Experimentally, Si (Fd-3m) has a band gap of 1.14 eV (undoped). When c-Si is calculated with LDA (VWN), the calculated energy band gap is 0.52 eV.
When a sheet of InGaSe2 is calculated with PBE+D3(BJ), the calculated energy band gap is 1.89 eV.